Simulation summary

formula	symmetry	system	method	¹⁴N Fermi contact hyperfine constant [MHz]	dipolar hyperfine coupling T of ¹⁴N (A∥ = A_iso + 2T) [MHz]	e²Qq/h (¹⁴N) [MHz]	spin-up minus spin-down electron count in the atom's Voronoi cell [electrons]
β-N4Si3	P6_3/m	Mg–vacancy complex (Mg_Si–V_N), charge -2, spin 1/2, on the N site with 3 Si at a mean 1.73 Å, about Cs symmetry, nucleus: N with 3 Si at 1.72 to 1.78 Å, 1.78 Å from the atom with the most spin, mean of 2 alike	DD-PBE0 on HSE06 geometries	19.0	2.08	-2.29	0.044